bismuth titanium sulfide BiTiS3 (space group Pnma, no. 62) by r²SCAN+rVV10 → theoretical band gap 0.00 eV
copper mercury protactinium telluride CuHgPaTe3 (space group P2_1/m, no. 11) by HSE06 → theoretical band gap 0.87 eV